Simulation summary

Crystal, Symmetry, System, Theory, Remark, Highest zone-center phonon frequency [cm⁻¹]
triclinic As2OSeS, "P1, No. 1", biaxially strained by -0.8% in the (010) plane, PET-MAD-S 1.6+D3(BJ) (machine-learned potential), without LO-TO splitting, 700
monoclinic NaLiAu2F8, "C2/m, No. 12", biaxially strained by +3.6% in the (001) plane, SevenNet-0 (machine-learned potential), without LO-TO splitting, 546
trigonal Zn3STe2, "P3m1, No. 156", -, r²SCAN, without LO-TO splitting, 301
Mg4HfSnO8, F-43m, -, r²SCAN, without LO-TO splitting, 783
Mg4ZnS5, R3m, -, HSE06, without LO-TO splitting, 417
BaIr3B2, P6/mmm, -, HSE06, without LO-TO splitting, 647
tetragonal ZrTiNi2Cu2In2, "P-4m2, No. 115", constrained to the ZrTiPd2Cu2In2 lattice, PBEsol, without LO-TO splitting, 199
rhombohedral MgSc2O4, "R3m, No. 160", -, PBEsol, without LO-TO splitting, 668